Simulation summary

Task: estimate the r2SCAN result for YAuSi (P63/mmc).
Answer: Re(ε) at 633 nm -7.0 and dielectric loss factor ε″ at 633 nm wavelength 15

Task: estimate the r2SCAN result for Y2MoRu5B2 (P4/mbm).
Answer: Re(ε) at 633 nm 13 and dielectric loss factor ε″ at 633 nm wavelength 30

Task: estimate the r2SCAN result for La2PtSi2 (C2/m).
Answer: Re(ε) at 633 nm 4.3 and dielectric loss factor ε″ at 633 nm wavelength 18

Q: What does r2SCAN give for YNbSi (I4/mmm)?
A: The Re(ε) at 633 nm is 4.2 and the dielectric loss factor ε″ at 633 nm wavelength is 17.

Q: What does r2SCAN give for MnRhGe (P-62m)?
A: The Re(ε) at 633 nm is 5.6 and the dielectric loss factor ε″ at 633 nm wavelength is 17.

Task: estimate the r2SCAN result for Ca2ZnAl2 (C2/m).
Answer: Re(ε) at 633 nm -6.8 and dielectric loss factor ε″ at 633 nm wavelength 18

Task: estimate the r2SCAN result for Ag5Zn4In (P4/mmm).
Answer: Re(ε) at 633 nm -16 and dielectric loss factor ε″ at 633 nm wavelength 18

Q: What does r2SCAN+rVV10 give for BaSrSn2Bi (Imm2)?
A: The Re(ε) at 633 nm is 5.1 and the dielectric loss factor ε″ at 633 nm wavelength is 13.

Q: What does r2SCAN give for CaNi (Pnma)?
A: The Re(ε) at 633 nm is -0.76 and the dielectric loss factor ε″ at 633 nm wavelength is 15.

Task: estimate the r2SCAN result for CaYIn2 (Fm-3m).
Answer: Re(ε) at 633 nm 5.8 and dielectric loss factor ε″ at 633 nm wavelength 28

Q: What does r2SCAN give for Ca3Ag2 (Immm)?
A: The Re(ε) at 633 nm is -12 and the dielectric loss factor ε″ at 633 nm wavelength is 6.3.

Q: What does r2SCAN give for Ti3TaGe2C2 (P3m1)?
A: The Re(ε) at 633 nm is 1.6 and the dielectric loss factor ε″ at 633 nm wavelength is 17.

Task: estimate the r2SCAN result for Zr6CuC4 (Cmcm).
Answer: Re(ε) at 633 nm 3.9 and dielectric loss factor ε″ at 633 nm wavelength 13

Q: What does r2SCAN give for Sc3Mg3IrGe2 (P-62m)?
A: The Re(ε) at 633 nm is 2.0 and the dielectric loss factor ε″ at 633 nm wavelength is 12.

Task: estimate the r2SCAN result for Nb2Pd6Pt (C2/m).
Answer: Re(ε) at 633 nm 4.6 and dielectric loss factor ε″ at 633 nm wavelength 28

Task: estimate the r2SCAN result for Cu2Au3 (C2/m).
Answer: Re(ε) at 633 nm -9.1 and dielectric loss factor ε″ at 633 nm wavelength 8.0

Task: estimate the r2SCAN result for CaLaMg4 (Imm2).
Answer: Re(ε) at 633 nm -12 and dielectric loss factor ε″ at 633 nm wavelength 11

Task: estimate the r2SCAN result for TiPd4 (I4/m).
Answer: Re(ε) at 633 nm 12 and dielectric loss factor ε″ at 633 nm wavelength 36

Task: estimate the r2SCAN result for Ag5BS4 (Pmmn).
Answer: Re(ε) at 633 nm 9.4 and dielectric loss factor ε″ at 633 nm wavelength 3.9

Task: estimate the r2SCAN result for Zn3Al5 (P4/mmm).
Answer: Re(ε) at 633 nm -41 and dielectric loss factor ε″ at 633 nm wavelength 37

Task: estimate the r2SCAN result for Nb3Rh2Pt3 (Pmmm).
Answer: Re(ε) at 633 nm -2.5 and dielectric loss factor ε″ at 633 nm wavelength 42

Task: estimate the r2SCAN result for Mg2PdAg (P4/mmm).
Answer: Re(ε) at 633 nm -12 and dielectric loss factor ε″ at 633 nm wavelength 4.1

Task: estimate the r2SCAN result for La2RhN3 (Immm).
Answer: Re(ε) at 633 nm 7.2 and dielectric loss factor ε″ at 633 nm wavelength 4.8

Q: What does r2SCAN give for Mg5Pd6In (Immm)?
A: The Re(ε) at 633 nm is -9.0 and the dielectric loss factor ε″ at 633 nm wavelength is 6.5.

Q: What does r2SCAN give for ZrCu2Zn10 (Fmmm)?
A: The Re(ε) at 633 nm is -3.4 and the dielectric loss factor ε″ at 633 nm wavelength is 17.

Q: What does r2SCAN+rVV10 give for Ca2BiAs2 (P4/mbm)?
A: The Re(ε) at 633 nm is -4.0 and the dielectric loss factor ε″ at 633 nm wavelength is 17.

Q: What does r2SCAN give for LaIrP (I4_1md)?
A: The Re(ε) at 633 nm is 7.9 and the dielectric loss factor ε″ at 633 nm wavelength is 16.

Q: What does r2SCAN give for ordered BaAg2Sn1.5Ge0.5 (P-4m2)?
A: The Re(ε) at 633 nm is -5.2 and the dielectric loss factor ε″ at 633 nm wavelength is 7.9.

Task: estimate the r2SCAN result for CuAu8Ga2 (C2/m).
Answer: Re(ε) at 633 nm -11 and dielectric loss factor ε″ at 633 nm wavelength 15

Task: estimate the r2SCAN result for Y3Ag2Zn (P4/mmm).
Answer: Re(ε) at 633 nm -4.3 and dielectric loss factor ε″ at 633 nm wavelength 11

Task: estimate the r2SCAN+rVV10 result for CsRb2Ag2Cl7 (I4/mmm).
Answer: Re(ε) at 633 nm 0.13 and dielectric loss factor ε″ at 633 nm wavelength 0.78

Task: estimate the r2SCAN result for Y6C3Cl5 (C2/m).
Answer: Re(ε) at 633 nm 6.5 and dielectric loss factor ε″ at 633 nm wavelength 4.4